Calculated properties

| Formula | Space group | Method | Result | measured |
|---|---|---|---|---|
| KCeTiO4 | P4/nmm | r2SCAN+U shifted to the HSE06 gap | refractive index at long wavelengths 2.00; electronic permittivity 3.98; refractive index at 589 nm 2.06; birefringence at long wavelengths 0.069; birefringence at 589 nm 0.070; onset of direct absorption at 1 per μm 2.32 eV | - |
| Sr₃In₂O₆ | I4/mmm | r2SCAN meta-GGA | electron density of states mass 0.36 m_e; effective density of conduction states at 300 K 5.5e+18 per cm³; distance to the next conduction band 1.95 eV; hole mass 0.93 m_e; hole density of states mass 2.0 m_e; effective density of valence states at 300 K 7.2e+19 per cm³ | - |
| CaY₃Sb₄ | P2/c | r2SCAN+rVV10 | volume 30 Å³/atom | - |
| La₅Ga₂Si | I4/mcm | r2SCAN meta-GGA | log moment slope with log volume 3.47; hydrostatic bulk modulus 47.3 GPa | - |
| CuFeBr₃Cl | P1 | r2SCAN+U+rVV10 | volume 27 Å³/atom | - |
| LiNbO3-type LiTaO₃ | - | r2SCAN meta-GGA | elastic constant (C11) 241 GPa; elastic constant (C12) 53.4 GPa; elastic constant (C13) 84.5 GPa; elastic constant (C33) 284 GPa; elastic constant (C44) 95.3 GPa; elastic constant (C14) -7.5 GPa | C11 228 GPa (single crystal, 298 K, constant field), C12 47 GPa (single crystal, 298 K, constant field), C13 81.2 GPa (single crystal, 298 K), C33 271 GPa (single crystal, 298 K, constant electric field), C44 94 GPa (trigonal, single crystal, constant electric field) |
| SrAuAl4Ge2 | R-3m | r2SCAN meta-GGA | formation energy -0.5 eV/atom | - |
| CaFe₅O₇ | Cmcm | r2SCAN+U | bulk over shear modulus 2.48; longitudinal sound speed 6.88 km/s; transverse sound speed 3.52 km/s; mean sound speed 3.94 km/s; Debye temperature 532 K; minimum lattice thermal conductivity 1.6 W/(m K) | - |
| TaNb₄Mn₅ | P4/mmm | r2SCAN meta-GGA | elastic constant (C11) 464 GPa; elastic constant (C12) 122 GPa; elastic constant (C13) 122 GPa; elastic constant (C33) 465 GPa; elastic constant (C44) 81.7 GPa; elastic constant (C66) 81.8 GPa | - |
| Hf₃ZrAs₄ | P3m1 | r2SCAN meta-GGA | formation energy -1.2 eV/atom | - |
| Y₂Ag₅F₁₂ | C2/m | r2SCAN meta-GGA | hole mass (along b) 44 m_e; hole mass (at 14° from a) 49 m_e | - |
| SrCaPd₂Ga₂ | P3̄m1 | r2SCAN meta-GGA | states at the Fermi level per eV per atom of its element (Sr 4d) 0.47; states at the Fermi level per eV per atom of its element (Ca 3d) 0.36; states at the Fermi level per eV per atom of its element (Pd 4d) 0.21; states at the Fermi level per eV per atom of its element (Ga 4s) 0.056; states at the Fermi level per eV per atom of its element (Ga 4p) 0.95 | - |